DFT results

Within r2SCAN, As1 Na3 S4 (P-42_1c, no. 114) is found to have a net magnetization of 0.00 μ_B/atom.
Within r²SCAN+rVV10, Cr1 Hg1 O4 (Pmn2_1, no. 31) is found to have a density of 6.26 g/cm^3, an E_compound − E_competing phases of 14 meV atom⁻¹ and a crystal binding energy relative to isolated atoms of 3.99 eV per atom. In experiments on Cr1 Hg1 O4 (monoclinic), the density is 6.06 g/cm³ (298 K).